formula, symmetry, case, method, remark, result
Ga2Al3P5, "Cm, No. 8", -0.75% uniaxial strain along [100], PBEsol, -, median optical excitation energy 4.547 eV; energy difference ΔE with respect to the unstrained lattice 0.549 meV per atom; axial stress under uniaxial loading (tensile positive) -1.095 GPa
LaInO3, "Pm-3m, No. 221", -, PBEsol, -, median optical excitation energy 6.316 eV
B5AlN4Sb2, "R3, No. 146", -, mTASK, -, median optical excitation energy 5.884 eV
PbMg2Cl6, "P-31m, No. 162", +2.25% shear strain between [1-100] and [11-20], BEEF-vdW, -, median optical excitation energy 9.007 eV; energy difference ΔE with respect to the unstrained lattice 0.675 meV per atom; shear stress 0.364 GPa
AuInS2, "Pna21, No. 33", -, PBEsol, -, median optical excitation energy 4.388 eV
HfSi3C4, "Amm2, No. 38", Pm order, PBEsol, -, median optical excitation energy 5.207 eV; configurational energy (Amm2 ordering taken as zero) 0.002 meV per atom
InNbP2O8, "C2/m, No. 12", -, r2SCAN, -, median optical excitation energy 6.568 eV
KCN, "Cc, No. 9", at 1 GPa, mTASK, -, median optical excitation energy 14.31 eV
KTlCa2Br6, R3, on the lattice of KTlPb2Br6, PBEsol, -, median optical excitation energy 7.055 eV
SnTe, "P63/mmc, No. 194", started as wurtzite, LDA, -, median optical excitation energy 1.497 eV
Pb2YNbO6, "C2/m, No. 12", on the lattice of Pb2LaNbO6, PBEsol, -, median optical excitation energy 5.482 eV
Xe, "Fm-3m, No. 225", -, HLE16, -, median optical excitation energy 12.32 eV
ScPbIO6, "P312, No. 149", -, MS-B86bl, -, median optical excitation energy 7.310 eV
BaSr3O8, "Pmm2, No. 25", +3.38% shear strain between [001] and [100], PBEsol, -, median optical excitation energy 9.349 eV; energy difference ΔE with respect to the unstrained lattice 2.263 meV per atom; shear stress 1.192 GPa
MgZnC, "P42/mmc, No. 131", -, HSE06, -, median optical excitation energy 5.062 eV; configurational energy (F-43m ordering taken as zero) 67.52 meV per atom
BaAlInPo4, "P4222, No. 93", -, HSE06, -, median optical excitation energy 4.266 eV
ZnHgV2O7, "C2, No. 5", C2 order with 100% unlike pairs, HSE06, -, median optical excitation energy 7.260 eV
YbZnSbF, "P4/nmm, No. 129", -, r2SCAN, 4f levels left out, median optical excitation energy 4.123 eV
Cs2Cu2ZrTe4, "C222, No. 21", -, r2SCAN, -, median optical excitation energy 4.284 eV
YAlO2S, P4mm, -2.4% biaxial strain in the (001) plane, PBEsol, -, median optical excitation energy 7.690 eV; energy difference ΔE with respect to the unstrained lattice 17.56 meV per atom; mean in-plane stress σ∥ (positive = tensile) -8.261 GPa
Li2TlAsS4, "I-42m, No. 121", +1.5% biaxial strain in the (100) plane, LDA, -, median optical excitation energy 4.567 eV; energy difference ΔE with respect to the unstrained lattice 1.235 meV per atom; mean in-plane stress σ∥ (positive = tensile) 0.702 GPa
zinc-blende MgSe, "F-43m, No. 216", +3% biaxial strain in the (001) plane, mTASK, -, median optical excitation energy 9.280 eV
SrAsH, "R3m, No. 160", "+1.5% biaxial strain in the (0001) plane, other dimensions held", HSE06+BSE, -, median optical excitation energy 3.855 eV
Na4Y2ScInS8, C2/m, +2% biaxial strain in the (100) plane, r2SCAN, -, median optical excitation energy 6.140 eV; energy difference ΔE with respect to the unstrained lattice 5.506 meV per atom; mean in-plane stress σ∥ (positive = tensile) 2.009 GPa
chalcopyrite CdGeP2, -, -, PBEsol, -, median optical excitation energy 3.493 eV
Cs2GeClBr3, Immm, -, GAM, -, median optical excitation energy 5.342 eV
H2Ca2O3, P-3m1, "+1.6% uniaxial strain along [11-20], other dimensions held", rev-vdW-DF2, -, median optical excitation energy 9.386 eV; energy difference ΔE with respect to the unstrained lattice 0.896 meV per atom; axial stress under uniaxial loading (tensile positive) 1.927 GPa
SrCu2O4, "I41/a, No. 88", -, PBEsol, -, median optical excitation energy 2.519 eV
B4BiAsSb2, "Amm2, No. 38", "+1.6% biaxial strain in the (001) plane, other dimensions held", HLE17, -, median optical excitation energy 4.458 eV
Sr2FeAsO6, "I4/m, No. 87", spins ferromagnetic, GW (G0W0@r2SCAN), -, median optical excitation energy 10.21 eV
α-CO, -, -2.4% uniaxial strain along [001], HSE06+D3, -, median optical excitation energy 12.60 eV; energy difference ΔE with respect to the unstrained lattice 0.251 meV per atom; axial stress under uniaxial loading (tensile positive) 0.021 GPa
AgAlS2O8, "C2/m, No. 12", -, PBEsol, -, median optical excitation energy 11.29 eV